DFT results

| Formula | Space group | Case | Functional | Remark | Result |
|---|---|---|---|---|---|
| gaseous SiH2(SH) | - | name: dihydrido(sulfanyl)silicon | ωB97M-V//ωB97X-D3(BJ) | - | cation energy change on optimisation from the neutral molecule's geometry -0.92 eV; anion relaxation energy (E_relaxed − E_neutral geometry) -0.75 eV |
| a-In–Ga–Zn–O with cation ratio In:Ga:Zn = 1:2:1 | - | O atom (bonded to 3 Ga at 1.85 to 2.01 Å), defect-free, melt-quenched sample 3 | r²SCAN with semicore states | such values missed their lab check; a learned potential made the glass | ¹⁷O C_Q 5.44 MHz |
| gas-phase reaction e + MoClBr3 → MoBr3 + Cl⁺ + 2e | - | - | ωB97M-V//ωB97X-D3(BJ) | not checked against measurements | thermochemical onset at 0 K 16.32 eV |
| P42/mnm SnO2 with [Ta_Sn] = 1.7×10²¹ cm⁻³ (6.25% of Sn sites) | - | periodic dopants in the neutral charge state, lattice vectors of the r2SCAN-relaxed undoped host, spin-orbit effects omitted | r²SCAN | not checked against measurements | cell volume times rms matrix element of the dopant potential between conduction states separated by 0.82 Å⁻¹ and lying 1.90 eV from the band edge 38 eV Å³ |
| SiO2 (amorphous, 4.1 surface OH per nm²) | - | C atom (in a molecule with no bond to the surface; bonded to 2 H, O and C; C-O 1.44 Å, C-C 1.51 Å) of intact adsorbed (3-aminopropyl)triethoxysilane, surface coverage 0.69 nm⁻² | r²SCAN ΔSCF on r²SCAN+rVV10 geometries | its lab check passed, but had no case like this; one small patch, and a learned potential made the glass; the surface is metastable, as it has a lower form | E_B(C 1s) (adsorbate-free surface E_vac = 0, calibrated to one experimental line) 291.91 eV |
| H/4H-SiC(0001) (one H on every first-layer Si) | - | reaction Mo(CO)6 → Mo(CO)5* + CO, 0.98 nm² slab cell, gas phase at 10 Pa | transition-state theory on ωB97M-V//r²SCAN+rVV10 | r2SCAN+rVV10 missed its lab check on sticking probabilities; on the hexagonally stacked one of this polytype's two terraces; the saddle may be that of another motion | log10 of the net rate per site in s⁻¹ at 150 °C, for this reaction in the absence of competing ones -11.9; log10 of the net rate per site in s⁻¹ at 250 °C, for this reaction in the absence of competing ones -9.4; log10 of the net rate per site in s⁻¹ at 350 °C, for this reaction in the absence of competing ones -7.6; log10 of the net rate per site in s⁻¹ at 450 °C, for this reaction in the absence of competing ones -6.4 |
| wurtzite-type AlN with zinc substituted on 16.7% and titanium on 16.7% of the cation sites | - | zero external stress, single Al32Zn8Ti8N48 SQS cell, concerted ferroelectric switching via layered hexagonal geometry | r²SCAN | not checked against measurements | polarization reversal barrier 164.4 meV per formula unit; energy offset of the reversed-polarization state from the starting state, without dopant migration -2.2 meV per formula unit; c-axis spontaneous polarization, half the polarization change on switching 128.6 μC/cm2 |
| TiAl | No. 123 | S bound to the Ti vacancy, S adjacent to 4 Ti and 8 Al | RPBE on rescaled r²SCAN geometries | not checked against measurements; run without spin, though r2SCAN would give the crystal moments | ZPE-uncorrected E_bind(S_i–vacancy) with attraction taken as positive 2.04 eV; S–vacancy binding energy (relative to interstitial S, positive for attraction, with r2SCAN ZPE correction) 2.07 eV |
| a-In–Ga–Zn–O with cation ratio In:Ga:Zn = 1:4:1 | - | O atom (bonded to 1 In and 2 Ga; 3.65 Å from the defect) at interstitial H (charge +1; as a hydroxyl; nearest metals Ga at 2.5 Å, In at 2.7 Å, Ga at 2.8 Å, In at 3.1 Å and Ga at 3.2 Å) | LAK on r²SCAN geometries | such values missed their lab check; a learned potential made the glass | ¹⁷O C_Q 2.26 MHz |
| Li–Ba pair (neutral atoms, isolated) | - | lowest-energy electronic solution found, vs. two non-interacting atoms | scalar-relativistic ωB97M-V | not checked against measurements | pair potential V(r) at r = 0.8 Å 99.46 eV; pair potential V(r) at r = 0.9 Å 67.79 eV; pair potential V(r) at r = 1 Å 47.71 eV; pair potential V(r) at r = 1.1 Å 34.12 eV; pair potential V(r) at r = 1.2 Å 24.50 eV; pair potential V(r) at r = 1.3 Å 17.59 eV |
| Al at the metal/ceramic-type coincidence boundary joining Cu(111) to the Si-terminated (111) face of 3C-SiC | - | substituting on the most compressed Cu site, one solute atom per 0.72 nm², matched at 13:9 surface cells, rotated by 13.9°, SiC strained by -1.4% and -1.4% | r²SCAN | not checked against measurements; an idealized interface, with no sites tried inside the SiC | E_seg vs. substitutional solute in bulk Cu (E_seg < 0: segregation favored) 0.04 eV |
| Mo | No. 229 | under (110)[001] shear, all other stress components relaxed | GGA-PBEsol | - | true (Cauchy) shear stress when sheared by 21% 18.8 GPa; true (Cauchy) shear stress when sheared by 24.5% 20.7 GPa; true (Cauchy) shear stress when sheared by 28% 22.1 GPa; true (Cauchy) shear stress when sheared by 31.5% 22.6 GPa; true (Cauchy) shear stress when sheared by 33.2% 22.3 GPa; true (Cauchy) shear stress when sheared by 35% 21.5 GPa |
| monoclinic (P21/c) ZrO2 with In on 12.5% of the cation sites and Ta on 12.5% of the cation sites | - | stress-free, one quasi-random Zr24In4Ta4O64 cell | r²SCAN | not checked against measurements | min(a_pc, b_pc, c_pc) 5.139 angstrom; median of the three pseudocubic lattice parameters 5.203 angstrom; longest pseudocubic lattice parameter 5.327 angstrom |
| tetragonal (P42/nmc) ZrO2 co-doped with 12.5 at.% Al and 6.25 at.% Mo (cation basis) | - | cell and ions relaxed to zero stress, single Zr26Al4Mo2O64 SQS cell | GGA-PBEsol | not checked against measurements; the tetragonal cell is distorted, and is tetragonal only on average | average ion-clamped dielectric constant ε_∞ 5.47 |
| HfO2 (polar orthorhombic Pca2₁) doped with Ba on 3.12% of the cation sublattice and charge-balanced by vacancies on 1.56% of O sites | - | uniform switching with polar-spacer interchange, (001) film, ε_biax = +2%, one quasirandom Hf31BaO63 cell | r²SCAN | not checked against measurements | polarization reversal barrier 17.8 meV per formula unit; energy offset of the reversed-polarization state from the starting state, without dopant migration 16.3 meV per formula unit; c-axis spontaneous polarization, half the polarization change on switching 38.4 μC/cm2 |
| an adlayer of acac on Ru(0001) | - | 1.59 nm² cell, acac: acetylacetonate | optB88-vdW//rev-vdW-DF2 | not checked against measurements; a forced packing, past saturation | mean formation energy per adsorbate at 5.0 per nm², referenced to CH4(g), H2O(g) and H2(g) 4.76 eV |